Simulation summary

Crystal  Space group  Functional  Electron effective mass [electron masses]  lab value
tetragonal Bi$_2$CaO$_4$  P4$_2$/mbc  r2SCAN, without spin-orbit coupling, over all directions  0.94  -
monoclinic BiO$_3$Sc  -  r2SCAN+rVV10  0.54  -
chalcopyrite AlCuS$_2$  -  r2SCAN, without spin-orbit coupling, over all directions  0.41  electron mass 0.12 m_e (single crystal, exciton reflectivity analysis)
orthorhombic KNbO$_3$  Amm2  r2SCAN, without spin-orbit coupling, over all directions  0.59  -